Calculated properties

revTPSS predicts that BaSrScNbO6 (space group R3, #146) has a m_e* of 0.67 m0.
DFT (r2SCAN) gives Rh3PtAl4 (space group R-3m, #166) a mean atomic volume of 14 A^3/atom.
PET-OMat-S (machine-learned potential) predicts that Y2Co4In3 (space group P-3m1, #164) has a lowest optical phonon frequency at Γ (imaginary shown as negative) of 45.10 1/cm.
PBEsol+DMFT predicts that ZrTa2Fe3 (space group P4/mmm, #123) has a max. long-lived d moment (PM state) of 0.633 μB, a largest instantaneous d-electron local moment of 1.793 μB and a quasiparticle mass renormalisation of 1.835.
hybrid DFT (HSE06) gives AuIn (space group Pnma, #62) (ε_[100] = +2.4%, uniaxial) a mean atomic volume of 21 A^3/atom.
HSE06+D3(BJ) gives Nb2Re2S7Te (space group Pm, #6) a theoretical band gap of 1.0 eV.
EAM (force field) predicts that Ag9Cu (space group C2/m) (+1% uniaxial strain along [001]) has a mean atomic volume of 17 A^3/atom.
DFT (r2SCAN) gives Cu2ZnSiS4 (space group Pc) (-3% biaxial strain in the (001) plane) an orientationally averaged effective hole mass (harmonic average) of 0.955 m0, an E(ε) − E(0) of 16.55 meV per atom and a mean biaxial stress (tension positive) of -4.820 GPa.
DFT (LDA) gives Ag2S3 (space group R-3m, #166) a ΔH_f of 0.0 eV atom⁻¹.
SOGGA gives CsInSe2 (space group C2/c) a m_e* of 0.26 m0.
DFT (PBEsol) gives AgCu8 (space group C2/m, #12) a mean atomic volume of 12 A^3/atom.
r2SCAN+D3(BJ) predicts that HfZrSnS3Se3 (space group Cm, #8) (constrained to the HfZrTiS3Se3 lattice) has a 50th-percentile optical transition energy of 4.189 eV.
DFT (PBEsol) gives WMn4Al (space group F-43m, #216) a c44 of 100.8 GPa, a polycrystalline Poisson's ratio ν (Hill average) of 0.328, a longitudinal sound velocity v_l (polycrystalline) of 5.983 km/s, a transverse sound velocity v_t of the polycrystalline aggregate of 3.026 km/s and a Debye temperature derived from elastic moduli of 443.1 K.
PET-OMat-S (machine-learned potential) gives ZrNbPd12Sb2 (space group I4/mmm, #139) (+1.6% [100] uniaxial strain, lateral dimensions fixed) an E(ε) − E(0) of 2.402 meV per atom and a uniaxial normal stress (compression negative) of 2.860 GPa.
HSE06+D3 predicts that ZrAs2O6F2 (space group P-3m1) has a theoretical lowest direct band-gap energy E_dir of 5.874 eV.
MVS predicts that Ta3NbFe4Co4Ga4 (space group P-43m, #215) has a DOS within ~0.4 eV of E_F of 0.887 states/eV per atom, a spin polarisation in the vicinity of the Fermi level of -14.75 % and a largest single-site spin moment (m_max) of 1.306 μB.
DFT (r2SCAN) predicts that TlPbCl3 (space group Pnma, #62) (remark: doubtful) has a m_e* of 0.51 m0.
DFT (r2SCAN) predicts that CoCr2SnO6 (space group R3, #146) has a net magnetic moment μ of 0.3 Bohr magnetons per atom.
DFT (PBEsol) gives Au3PSe4 (space group Pmn21, #31) (remark: doubtful) a longitudinal sound velocity v_l (polycrystalline) of 2.753 km/s, a transverse sound velocity v_t of the polycrystalline aggregate of 1.118 km/s and a Debye temperature derived from elastic moduli of 131.9 K.
PET-OMAD-S (machine-learned potential) predicts that Hf3NiN (space group Cmcm, #63) has a lowest optical phonon frequency at Γ (imaginary shown as negative) of 74.95 1/cm.
DFT (PBEsol) predicts that Hf4BP3 (space group Pm-3m, #221) has a mean atomic volume of 17 A^3/atom.
r2SCAN+rVV10 gives GeZnO2 (space group P4mm, #99) a ΔH_f of -1.2 eV atom⁻¹.
DFT (r2SCAN) gives Hf2InP (space group P63/mmc) (+1.5% biaxial strain in the (0001) plane, other dimensions held) a mean nearest-neighbour distance of 2.676 Å, a shortest bond length from In to its first coordination sphere of 3.111 Å and a largest In–ligand distance in the first coordination shell of 3.111 Å.
PET-OMAD-S (machine-learned potential) predicts that Nb3CN2 (space group Immm, #71) has a mean atomic volume of 11 A^3/atom.